Computed values

SiH(CH3)3 on Cu(111); rev-vdW-DF2; shortest bond from adsorbate H to surface Cu: 1.73 Å; C-Si bond length within the adsorbate: 1.87 Å; Si-H bond length within the adsorbate: 1.55 Å